Calculated properties

Calculations on chalcopyrite BeSiAs2 with ensemble Monte Carlo (on r2SCAN's valleys corrected by HSE06) yield a (v_peak − vd(2E_peak))/v_peak for electrons of 6 %, an electron vd,max of 1.14 10⁷ cm/s, a field required for 90% of maximum electron velocity of 44 kV/cm, a MC-simulated electron mobility μn along the applied field of 740 cm²/Vs, an average carrier energy for electrons under a 100 kV/cm applied field of 0.168 eV and an average electron velocity over the first 50 nm at 100 kV/cm of 1.28 10⁷ cm/s.
With ensemble Monte Carlo (on r2SCAN's valleys corrected by HSE06), we obtain for YAsTe (No. 62) a (v_peak − vd(2E_peak))/v_peak for electrons of 15 %, an electron vd,max of 0.65 10⁷ cm/s, a field required for 90% of maximum electron velocity of 9.8 kV/cm, a MC-simulated electron mobility μn along the applied field of 800 cm²/Vs, an average carrier energy for electrons under a 100 kV/cm applied field of 0.247 eV and an average electron velocity over the first 50 nm at 100 kV/cm of 0.62 10⁷ cm/s.
With ensemble Monte Carlo (on r2SCAN's valleys corrected by HSE06), we obtain for LaAgZnAs2 (P3m1) (remark: with imaginary phonons left out, with the atoms held under strain) a (v_peak − vd(2E_peak))/v_peak for electrons of 14 %, an electron vd,max of 0.42 10⁷ cm/s, a field required for 90% of maximum electron velocity of 72 kV/cm, a MC-simulated electron mobility μn along the applied field of 72 cm²/Vs, an average carrier energy for electrons under a 100 kV/cm applied field of 0.138 eV and an average electron velocity over the first 50 nm at 100 kV/cm of 0.46 10⁷ cm/s.
Calculations on Zn3Al2Se6 (No. 146) with ensemble Monte Carlo (on r2SCAN's valleys corrected by HSE06) yield a (v_peak − vd(2E_peak))/v_peak for electrons of 35 %, an electron vd,max of 1.57 10⁷ cm/s, a field required for 90% of maximum electron velocity of 33 kV/cm, a MC-simulated electron mobility μn along the applied field of 530 cm²/Vs, an electric field at peak electron drift velocity of 44 kV/cm and an average carrier energy for electrons under a 100 kV/cm applied field of 0.564 eV.
With ensemble Monte Carlo (on r2SCAN's valleys corrected by HSE06), we obtain for MgGa2SnN4 (No. 121) a (v_peak − vd(2E_peak))/v_peak for electrons of 33 %, an electron vd,max of 3.20 10⁷ cm/s, a field required for 90% of maximum electron velocity of 110 kV/cm, a MC-simulated electron mobility μn along the applied field of 2300 cm²/Vs, an electric field at peak electron drift velocity of 150 kV/cm and an average carrier energy for electrons under a 300 kV/cm applied field of 1.392 eV.
With ensemble Monte Carlo (on r2SCAN's valleys corrected by HSE06), we obtain for AgZn2GaSe4 (No. 121) a (v_peak − vd(2E_peak))/v_peak for electrons of 35 %, an electron vd,max of 1.83 10⁷ cm/s, a field required for 90% of maximum electron velocity of 17 kV/cm, a MC-simulated electron mobility μn along the applied field of 1200 cm²/Vs, an electric field at peak electron drift velocity of 22 kV/cm and an average carrier energy for electrons under a 100 kV/cm applied field of 1.064 eV.
With ensemble Monte Carlo (on r2SCAN's valleys corrected by HSE06), we obtain for AgMg2AlTe4 (No. 121) a (v_peak − vd(2E_peak))/v_peak for electrons of 24 %, an electron vd,max of 1.40 10⁷ cm/s, a field required for 90% of maximum electron velocity of 23 kV/cm, a MC-simulated electron mobility μn along the applied field of 760 cm²/Vs, an electric field at peak electron drift velocity of 32 kV/cm and an average carrier energy for electrons under a 20 kV/cm applied field of 0.076 eV.
Calculations on CuZn2AlS4 (No. 121) with ensemble Monte Carlo (on r2SCAN's valleys corrected by HSE06) yield a (v_peak − vd(2E_peak))/v_peak for electrons of 25 %, an electron vd,max of 1.74 10⁷ cm/s, a field required for 90% of maximum electron velocity of 55 kV/cm, a MC-simulated electron mobility μn along the applied field of 460 cm²/Vs, an electric field at peak electron drift velocity of 75 kV/cm and an average carrier energy for electrons under a 100 kV/cm applied field of 0.499 eV.
Calculations on MgZn2Se3 (No. 9) with ensemble Monte Carlo (on r2SCAN's valleys corrected by HSE06) yield a (v_peak − vd(2E_peak))/v_peak for electrons of 34 %, an electron vd,max of 1.82 10⁷ cm/s, a field required for 90% of maximum electron velocity of 34 kV/cm, a MC-simulated electron mobility μn along the applied field of 610 cm²/Vs, an electric field at peak electron drift velocity of 44 kV/cm and an average carrier energy for electrons under a 100 kV/cm applied field of 0.974 eV.
With ensemble Monte Carlo (on r2SCAN's valleys corrected by HSE06), we obtain for kesterite Ag2ZnGeS4 a (v_peak − vd(2E_peak))/v_peak for electrons of 27 %, an electron vd,max of 1.657 10⁷ cm/s, a field required for 90% of maximum electron velocity of 37 kV/cm, a MC-simulated electron mobility μn along the applied field of 590 cm²/Vs, an electric field at peak electron drift velocity of 51 kV/cm and an average carrier energy for electrons under a 100 kV/cm applied field of 0.490 eV.
Calculations on RuAsP (No. 10) with ensemble Monte Carlo (on r2SCAN's valleys corrected by HSE06) yield a (v_peak − vd(2E_peak))/v_peak for electrons of 14 %, an electron vd,max of 1.01 10⁷ cm/s, a field required for 90% of maximum electron velocity of 58 kV/cm, a MC-simulated electron mobility μn along the applied field of 330 cm²/Vs, an average carrier energy for electrons under a 100 kV/cm applied field of 0.163 eV and an average electron velocity over the first 50 nm at 100 kV/cm of 1.11 10⁷ cm/s.
Calculations on ZnIn2SnP4 (I-42m) with ensemble Monte Carlo (on r2SCAN's valleys corrected by HSE06) yield a (v_peak − vd(2E_peak))/v_peak for electrons of 23 %, an electron vd,max of 2.07 10⁷ cm/s, a field required for 90% of maximum electron velocity of 7.5 kV/cm, a MC-simulated electron mobility μn along the applied field of 4300 cm²/Vs, an electric field at peak electron drift velocity of 11 kV/cm and an average carrier energy for electrons under a 100 kV/cm applied field of 0.588 eV.
With ensemble Monte Carlo (on r2SCAN's valleys corrected by HSE06), we obtain for orthorhombic MgSiN2 (No. 33) a (v_peak − vd(2E_peak))/v_peak for electrons of 36 %, an electron vd,max of 2.19 10⁷ cm/s, a field required for 90% of maximum electron velocity of 290 kV/cm, a MC-simulated electron mobility μn along the applied field of 480 cm²/Vs, an electric field at peak electron drift velocity of 460 kV/cm and an average carrier energy for electrons under a 100 kV/cm applied field of 0.069 eV.
With ensemble Monte Carlo (on r2SCAN's valleys corrected by HSE06), we obtain for YSbSe3 (No. 11) a (v_peak − vd(2E_peak))/v_peak for electrons of 23 %, an electron vd,max of 0.93 10⁷ cm/s, a field required for 90% of maximum electron velocity of 96 kV/cm, a MC-simulated electron mobility μn along the applied field of 100 cm²/Vs, an electric field at peak electron drift velocity of 130 kV/cm and an average carrier energy for electrons under a 100 kV/cm applied field of 0.129 eV.